With r2SCAN, we obtain for Al2GaN4Y (C2/m) (+1% axial strain along [100] at fixed cross-section) an E_strained − E_unstrained of 1.429 meV/atom and a longitudinal stress in uniaxial tension (+) or compression (−) of 4.714 GPa.
Calculations on HgZnS2 (P3m1) (+0.5% biaxial strain in the (10-10) plane) with PBEsol yield an E_strained − E_unstrained of 0.320 meV/atom and a mean in-plane stress σ_∥ (positive = tensile) of 0.515 GPa.
Calculations on FeCoB (Ima2) (+1.5% biaxial strain in the (001) plane) with PET-OMat-S (machine-learned potential) yield an E_strained − E_unstrained of 5.206 meV/atom and a mean in-plane stress σ_∥ (positive = tensile) of 6.082 GPa.
Calculations on CaINNa2 (P4/mmm) (+3% axial strain along [100] at fixed cross-section) with PBE+D2 yield an E_strained − E_unstrained of 3.714 meV/atom and a longitudinal stress in uniaxial tension (+) or compression (−) of 1.861 GPa.
With PET-OMat-S (machine-learned potential), we obtain for ordered Ta1.5Nb0.5O5 (Pmm2) (under uniaxial strain of +4.5% in the [001] direction) an E_strained − E_unstrained of 16.69 meV/atom and a longitudinal stress in uniaxial tension (+) or compression (−) of 6.409 GPa.
With PBE, we obtain for rock-salt NaBr (Fm-3m) (+3% uniaxial strain along [001], other dimensions held) an E_strained − E_unstrained of 1.959 meV/atom and a longitudinal stress in uniaxial tension (+) or compression (−) of 0.982 GPa.
Calculations on Bi3SbTe6 (R3m) ((0001) biaxial strain, ε = -3%) with LDA yield an E_strained − E_unstrained of 13.81 meV/atom and a mean in-plane stress σ_∥ (positive = tensile) of -2.328 GPa.
Calculations on ordered InP0.6As0.4 (I-4m2) (+1% axial strain along [100] at fixed cross-section) with PBE yield an E_strained − E_unstrained of 0.792 meV/atom and a longitudinal stress in uniaxial tension (+) or compression (−) of 0.945 GPa.
Calculations on Al2PAs (R3m) (-3% biaxial strain in the (0001) plane, other dimensions held) with GFN1-xTB (tight binding) yield an E_strained − E_unstrained of 21.97 meV/atom and a mean in-plane stress σ_∥ (positive = tensile) of -5.882 GPa.
With rigid-ion Morse (force field), we obtain for Mg5Zn3O8 (R3m) (-0.5% biaxial strain in the (0001) plane) an E_strained − E_unstrained of 0.573 meV/atom and a mean in-plane stress σ_∥ (positive = tensile) of -1.956 GPa.
With PET-MAD-S 1.6 (machine-learned potential), we obtain for Sc2AlGaSiO8 (Cm) (+2% biaxial strain in the (010) plane, other dimensions held) an E_strained − E_unstrained of 10.18 meV/atom and a mean in-plane stress σ_∥ (positive = tensile) of 7.479 GPa.
With PBEsol+D4, we obtain for tetragonal SrC2 (I4/mmm) (-3% uniaxial strain along [110]) an E_strained − E_unstrained of 5.957 meV/atom and a longitudinal stress in uniaxial tension (+) or compression (−) of -3.706 GPa.